Within PBEsol, FeRu4Co4Ni in P4/m, #83 is found to have a calculated band gap of 0.00 eV.

Within MS-PBEl, a thin (101)-oriented layer of AlY$_4$Zn (t ≈ 10 Å, outermost Y atoms replaced with Lu) is found to have a work function of 2.97 eV.

the orthorhombic PtSi(110) surface (7.6 Å thin film) was studied in GAM, where its density of states within about 0.2 eV of the Fermi level equals 0.372 states/eV per atom.

Within r2SCAN-L, the CaNi$_4$Sb$_2$(100) surface in P4$_2$/mnm, no. 136 (11.3 Å thin film) is found to have a calculated band gap of 0.00 eV.

Within LDA, the (100) surface of Zn3SSeTe in Imm2 (8.1 Å film) is found to have a calculated smallest direct gap of 1.466 eV.

Within SevenNet-l3i5 (machine-learned potential), a neutral Ga-on-C antisite (GaC) (site 1 of 2) in C$_3$Ga$_2$Hf$_8$N$_3$ in P$\bar{3}$m1, no. 164 (48-site supercell, all Δμ = 0 relative to the elemental phases) is found to have a formation energy of 3.77 eV.

Within HISS, the Ge$_2$La$_2$OY$_2$(100) surface in I4/mmm, no. 139 (9.1 Å thin film) (remark: doubtful: it includes the strain energy of another functional's geometry) is found to have a surface energy of 1.05 J/m2.

Within LDA, the neutral N interstitial (N$_\text{i}$) in GeTiV in I4/mmm, no. 139 (30-site supercell, all Δμ = 0 relative to the elemental phases) (remark: doubtful: it includes the strain energy of another functional's geometry) is found to have a formation energy of -3.50 eV.

The (11-20) surface of In3AlSb4 in P3m1 (11.3 Å film) was studied in r²SCAN, where its ionization potential equals 4.96 eV.

Within HSE06, Ag$_2$BeSe$_4$Sn in I$\bar{4}$2m, no. 121 is found to have a calculated widest gap near the Fermi level of 0.813 eV and a calculated gap between filled and empty levels of 0.813 eV.

Within PBEsol, Se substituting for Te in LuAgTe2 in P-3m1 (1 in 18) is found to have a substitution energy of -0.57 eV.

Within r²SCAN, AsMg$_2$PPt$_5$ in P4mm, no. 99 is found to have a volume of 16.0 Å³/atom.

Within r²SCAN, the Hf$_2$N$_2$Se(100) surface in Immm, no. 71 (3.6 Å thin film) is found to have an electron affinity of 3.46 eV.

A (10-10) film of MgCd3Zn2S6 (about 12 Å thick ({11-20} on the underlying hexagonal axes), with Se for the outermost S) was studied in r²SCAN, where its calculated band gap equals 2.62 eV.

Within r²SCAN, AlGaMo$_4$W$_2$ in Pmmm, no. 47 is found to have a calculated band gap of 0.00 eV.

CdIr$_7$V$_8$ in C2/m, no. 12 (dopants on mutually distant sites) was studied in PBEsol (remark: doubtful: the cell, or its vacuum, may be too small for this result), where its interaction energy of the pair (negative for attraction) equals 0.265 eV.

Within EV93, K2PdCdHgCl8 in Cm is found to have a calculated band gap of 1.85 eV.

Within vdW-DF3-opt2, CaCu$_2$Mg$_2$ in C2/m, no. 12 is found to have a density of states within about 0.4 eV of the Fermi level of 0.456 states/eV per atom.

HgAl3GaSb4Te in Pm was studied in r²SCAN, where its volume equals 30.4 Å³/atom.

Within r²SCAN, Zn substituting for Al in WAl12 in Im-3 (1 in 24) is found to have a substitution energy of 0.39 eV.

the In$_5$Sn$_6$(110) surface in C2/m, no. 12 (10.8 Å thin film) was studied in HSE06 (remark: doubtful: it includes the strain energy of another functional's geometry), where its surface energy equals 0.34 J/m2.

the In$_2$Ni$_3$(10$\bar{1}$1) surface in P6$_3$/mmc, no. 194 (8.5 Å thin film) was studied in r2SCAN+rVV10, where its calculated band gap equals 0.00 eV.

F$_6$KRh in R$\bar{3}$m, no. 166 was studied in r²SCAN, where its volume equals 14.6 Å³/atom.

Within r2SCAN+rVV10, a neutral Sn-on-Au antisite (SnAu) in AuPd$_2$Sn$_4$ in R$\bar{3}$m, no. 166 (28-site supercell, all Δμ = 0 relative to the elemental phases) (remark: doubtful: it includes the strain energy of another functional's geometry) is found to have a formation energy of 0.51 eV.

Within r2SCAN+rVV10, Y2Ge5 in Pmmn (remark: doubtful: it includes the strain energy of another functional's geometry) is found to have a formation energy of -0.59 eV/atom.

The (010) surface of TaW2Mo in Immm (8.9 Å film) was studied in PET-OMat-S (machine-learned potential), where its surface energy equals 2.99 J/m2.

Within PBEsol, CoFe$_4$Ni$_4$Pd$_5$ in Pm, no. 6 is found to have a formation energy of 0.07 eV/atom.

Within r²SCAN, FeCo5B2 in P21 is found to have a volume of 9.4 Å³/atom.

CuSbSr in P6$_3$/mmc, no. 194 was studied in PBEsol, where its density of states within about 0.4 eV of the Fermi level equals 0.259 states/eV per atom.

The (110) surface of AuBiO2 in P21/m (9.2 Å film) was studied in r2SCAN+D3(BJ), where its surface energy equals 1.04 J/m2.

Within r²SCAN, the neutral Zr vacancy (VZr) (site 1 of 2) in O$_2$Zr in C2/m, no. 12 (O-rich case, periodic cell with 36 atoms) (remark: doubtful: two programs disagree under PBEsol) is found to have a formation energy of 7.72 eV.

the Nb$_4$Se$_8$Sn(001) surface in F$\bar{4}$3m, no. 216 (5.3 Å thin film) was studied in r2SCAN+SOC (remark: doubtful: it includes the strain energy of another functional's geometry), where its surface energy equals 0.32 J/m2.